Computed values

Formula	Space group	System	Theory	Remark	Result
Fe₃Co₂	R-3m	-	r2SCAN	-	formation enthalpy -0.16 eV per atom
MgMnScO4	R-3m	-	r²SCAN+U	-	density 3.94 g/cm3; E_hull (compound itself excluded from the hull) 42 meV/atom
CuGa₂Si₂	Cmcm	-	r2SCAN	-	calculated E_gap 0.00 eV
W4Tc	R-3m	(01-15) surface	r2SCAN	-	surface energy σ 3.32 J m⁻²
YMo₂N₃	Cmcm	-	r2SCAN	-	volume per atom 12.6 A^3/atom
LaCmAu2	Pbcm	-	r2SCAN	-	maximum local magnetic moment 6.94 Bohr magnetons; magnetic polarization J 0.00 T; magnitude of the spin polarization at the Fermi level 0.00 %; energetic preference for ferromagnetism over the lowest-lying alternative ordering -41 meV per magnetic atom
Zr₂W₃B₃	P2₁/m	-	r2SCAN	-	density 12.13 g/cm3; E_hull (compound itself excluded from the hull) 59 meV/atom; cohesive energy 7.30 eV per atom
Na3ZnMn2FeSc3O10	Cm	-	HSE06	-	calculated minimum direct band gap 1.61 eV
LiCaAs	Pnma	-	HSE06	-	HSE06 bulk modulus 45 GPa; modulus of rigidity from HSE06 36 GPa; modulus of elasticity (HSE06) 85 GPa
YCoTiI₇	P-1	-	r²SCAN+U+rVV10	the magnetic order is undecided	maximum local magnetic moment 2.59 Bohr magnetons; magnetic polarization J 0.03 T; energetic preference for ferromagnetism over the lowest-lying alternative ordering -22 meV per magnetic atom
Pd₂VSe₄	Pbam	-	r2SCAN	-	volume per atom 20.4 A^3/atom
MoN2	P-6m2	-	r2SCAN	-	formation enthalpy -0.40 eV per atom
FeWBr₃Cl₃	Cc	-	r²SCAN+U+rVV10	-	density 4.56 g/cm3; E_hull (compound itself excluded from the hull) -1 meV/atom
Cs₆MgGe₆Si₂	Fmm2	-	HSE06	-	magnetic moment per atom 0.00 μB per atom
Sr2LaCoO5	P4/nmm	-	r²SCAN+U	-	volume per atom 13.9 A^3/atom
Ti4As3	I-43d	-	r2SCAN	-	volume per atom 16.1 A^3/atom